formula & symmetry & system & method & remark & formation energy [eV] \\
\hline
NiAs-type PtSn & P63/mmc & neutral O interstitial, 32-atom cell, Sn-rich & SevenNet-l3i5 (machine-learned potential) & - & -0.04 \\
ordered MoS$_{0.25}$Se$_{1.75}$ & #156 & neutral H interstitial, 36-atom supercell, referenced to the pure elements & r2SCAN+rVV10 & - & 1.23 \\
ordered PbHf$_{0.2}$Ti$_{0.8}$O$_{3}$ & #8 & neutral Ti vacancy (site 2 of 4), 25-atom supercell, referenced to the pure elements & PET-OMat-S (machine-learned potential) & - & 11.33 \\
ordered W$_{0.75}$Mo$_{0.25}$O$_{3}$ & #75 & neutral W vacancy (site 2 of 3), 32-atom supercell, referenced to the pure elements & DFT (PBEsol) & doubtful: it includes the strain energy of another functional's geometry & 18.47 \\
ordered Hf$_{0.25}$Ti$_{0.75}$O$_{2}$ & #71 & neutral Ti vacancy (site 1 of 2), 36-atom supercell, referenced to the pure elements & MACE-MPA-0+D3(BJ) (machine-learned potential) & - & 14.45 \\
CaSbAsO$_{6}$ & #149 & neutral native Ca interstitial, 27-atom supercell, referenced to the pure elements & RPBE & doubtful: it includes the strain energy of another functional's geometry & 0.44 \\
TiMoS4 & P-6m2 & neutral S interstitial, 24-atom cell, from the pure elements & PBE+D3(BJ) & - & 1.60 \\
Ag4ClI3 & P3m1 & neutral Cl-on-I antisite (site 2 of 3), 32-atom cell, from the pure elements & PET-OMat-S+D3(BJ) (machine-learned potential) & - & -0.38 \\
GePb$_{2}$ & #119 & neutral antisite Ge on the Pb sublattice (next to 2 Ge and 2 Pb), 30-atom simulation cell, Pb-rich chemical potentials & DFT (PBE) & - & -0.90 \\
RuCoAl$_{2}$ & #123 & neutral antisite Al on the Ru sublattice, 32-atom supercell, referenced to the pure elements & DFT (PBEsol) & - & 0.55 \\
KAuF$_{4}$ & #140 & neutral antisite Au on the K sublattice, 24-atom supercell, referenced to the pure elements & PBE+D3(BJ) & - & 6.28 \\
Nb$_{3}$S$_{4}$ & #176 & neutral native Nb interstitial, 28-atom simulation cell, Nb-rich chemical potentials & DFT (LDA) & doubtful: it includes the strain energy of another functional's geometry & 1.83 \\
defect chalcopyrite ZnGa$_{2}$S$_{4}$ & #82 & neutral native S interstitial, 35-atom supercell, referenced to the pure elements & PET-OMat-S (machine-learned potential) & - & 1.92 \\
NbC & F-43m & neutral C vacancy, 32-atom cell, C-rich & DFT (PBEsol) & - & 1.47 \\
beta-Ge3N4 & P63/m & neutral Cu interstitial, 28-atom cell, Ge-rich & SCAN & doubtful: it includes the strain energy of another functional's geometry & 3.66 \\
hexagonal close-packed Os & - & neutral vacancy, 36-atom supercell, referenced to the pure elements & LAK & doubtful: it includes the strain energy of another functional's geometry & 2.56 \\
ordered Cd$_{0.875}$Hg$_{0.125}$Se$_{0.75}$Te$_{0.25}$ & #38 & neutral Se vacancy (site 4 of 4), 32-atom supercell, referenced to the pure elements & DFT (PBEsol) & - & 2.68 \\
SiGe & P63mc & neutral Li interstitial, 32-atom cell, Si-rich & DFT (r2SCAN) & - & 0.32 \\
ordered W$_{0.5}$Mo$_{0.5}$S$_{2}$ & #187 & neutral antisite W on the Mo sublattice, 24-atom supercell, referenced to the pure elements & PET-MAD-S 1.6+D3(BJ) (machine-learned potential) & - & 0.18 \\
CuGaAl & #216 & neutral Ga vacancy, 24-atom supercell, referenced to the pure elements & PET-MAD-S 1.6 (machine-learned potential) & - & 1.92 \\
MgTiO$_{3}$ & #12 & neutral O vacancy (5-fold site), 30-atom supercell, referenced to the pure elements & DFT (LDA) & doubtful: it includes the strain energy of another functional's geometry & 6.49 \\
Ag2CeYSe4 & C2/m & neutral Ag vacancy, 32-atom cell, from the pure elements & MACE-MPA-0 (machine-learned potential) & - & -0.59 \\
Fe$_{2}$Co$_{3}$Cu$_{3}$ & #99 & neutral Fe vacancy (next to 4 Co and 8 Cu), 32-atom supercell, referenced to the pure elements & PET-OMat-S (machine-learned potential) & - & 1.31 \\
ordered Cd$_{0.5}$Zn$_{0.5}$S$_{0.5}$Se$_{0.5}$ & #156 & neutral Se vacancy (next to 4 Zn), 36-atom supercell, referenced to the pure elements & SevenNet-0 (machine-learned potential) & - & 3.38 \\
ordered Ga$_{0.5}$Al$_{0.5}$N & #8 & neutral antisite Ga on the Al sublattice (site 1 of 3), 24-atom supercell, referenced to the pure elements & PET-OMat-S+D3(BJ) (machine-learned potential) & - & 1.90 \\
BiSb$_{3}$Se$_{3}$Te$_{3}$ & #6 & neutral antisite Se on the Te sublattice (next to 2 Bi and 1 Sb), 40-atom supercell, referenced to the pure elements & revPBE+D3(BJ) & doubtful: it includes the strain energy of another functional's geometry & -0.15 \\
Ca2NBr & R-3m & neutral Br interstitial, under +2.25% of biaxial strain in the (0001) plane (on the ordered crystal's own axes), 28-atom cell, from the pure elements & DFT (PBEsol) & - & 2.24 \\
PtCuAl$_{2}$ & #123 & neutral antisite Cu on the Pt sublattice, 32-atom supercell, referenced to the pure elements & PET-OMAD-S (machine-learned potential) & - & 1.52 \\
Si$_{3}$Ge$_{2}$Sn & #156 & neutral H interstitial, 24-atom supercell, referenced to the pure elements & DFT (PBEsol) & - & 1.03 \\
schiavinatoite (BNbO$_{4}$) & - & neutral B vacancy, 36-atom supercell, referenced to the pure elements & MACE-MPA-0 (machine-learned potential) & - & 8.54 \\
PtFe & #12 & neutral Pt vacancy, 32-atom simulation cell, Fe-rich chemical potentials & DFT (r2SCAN) & doubtful: it includes the strain energy of another functional's geometry & 1.59 \\
ordered Sn$_{0.25}$Si$_{0.25}$Ge$_{0.5}$ & #156 & neutral antisite Sn on the Ge sublattice (site 1 of 6), 36-atom supercell, referenced to the pure elements & DFT (r2SCAN) & doubtful: it includes the strain energy of another functional's geometry & -0.12 \\